Computed values

At the r2SCAN meta-GGA level, RbSnBi in P63mc, #186 shows an elastic constant C44 of 13.36 GPa, a ν (Hill average) of 0.257, a longitudinal acoustic velocity (polycrystalline average) of 2.618 km/s, a transverse acoustic velocity vT in polycrystalline form of 1.497 km/s and a Debye temperature from elastic wave velocities of 143.4 K.

At the DFT (PBEsol) level, TiFe2CoNi in P4mm (on the lattice of MnFe2CoNi) shows a theoretical Eg of 0.00 eV.

At the MS1 level, Zr2PdSi2 in Immm, #71 shows a DOS within ~0.2 eV of EF of 0.571 states/eV per atom.

According to AM05, Mn4FePtNi4 in P4/m has a DOS within ~0.2 eV of EF of 0.806 states/eV per atom, a spin polarization near the Fermi level of -47.67 % and a largest on-site spin moment of 3.506 μ_B.